First-principles data

r2SCAN+rVV10 run on YBaAgTe3 in No. 63 finished: density = 6.19 g/cm^3, ΔE vs. competing phases = -32 meV/atom, cohesive energy Ec = 4.37 eV per atom